At the r2SCAN ΔSCF on r2SCAN+rVV10 geometries level, a surface Mo atom (bonded to 2 O and 10 Mo, and to Cl of the adsorbate; 1.1 Å below the adsorbate-free surface's top heavy atom; one of 2 alike) beside intact adsorbed WCl5 on p(2×1)-O/Mo(110) (0.5 ML, threefold hollow) (coverage 0.89 × 10¹⁴ cm⁻²) (remark: its lab check passed, but had no case like this; partly dissociated, with a bond stretched by over 18%; at best metastable, as a reacted form is lower; may include a change of magnetic state) shows a core-level Mo 3d5/2 binding energy (from the Fermi level, calibrated to one measured line) of 228.28 eV, a core-level Mo 3d5/2 binding-energy shift (relative to the substrate's own line) of 0.38 eV and a final-state (screening) part of the Mo 3d5/2 shift (relative to the substrate's own line) of -0.09 eV. According to HSE06 ΔSCF on r2SCAN+rVV10 geometries, a Mo atom (in a molecule with no bond to the surface; bonded to 4 N) of intact adsorbed Mo(NMe2)4 on (101) face of alpha-cristobalite SiO2 carrying 4.9 hydroxyls per square nanometre as single silanols (coverage 0.61 × 10¹⁴ cm⁻²) (remark: its lab check passed, but had no case like this; its calibration, in a metal, may not carry over; less sure for a transition metal in a compound) has a core-level Mo 3d5/2 binding energy (from the vacuum level of the adsorbate-free surface, calibrated to one measured line) of 234.25 eV. At the r2SCAN ΔSCF on r2SCAN+rVV10 geometries level, a Mo atom (bonded to 6 F, and to O of the surface) of intact adsorbed MoF6 on hydroxylated wurtzite ZnO(0001), with 5.6 bridging OH per nm² (coverage 0.92 per nm²) (remark: its lab check passed, but had no case like this; the slab has an unscreened polarization field; partly dissociated, with a bond stretched by over 18%; the slab's own field lowers the top's lines by roughly 0.2 eV against the substrate's; its calibration, in a metal, may not carry over; a bond of the surface opens; less sure, as electrons probably drifted into a level that the hole pulls down; functionals disagree widely; less sure for a transition metal in a compound) shows a core-level Mo 3d5/2 binding energy (from the vacuum level of the adsorbate-free surface, calibrated to one measured line) of 236.85 eV. According to r2SCAN ΔSCF on r2SCAN+rVV10 geometries, a Mo atom (in a molecule with no bond to the surface; bonded to 6 C) of intact adsorbed Mo(CO)6 on amorphous HfO2 with 6.7 OH per nm² (coverage 0.84 per nm²) (remark: its lab check passed, but had no case like this; one small patch, and a learned potential made the glass; its calibration, in a metal, may not carry over; less sure for a transition metal in a compound) has a core-level Mo 3d5/2 binding energy (from the vacuum level of the adsorbate-free surface, calibrated to one measured line) of 234.00 eV.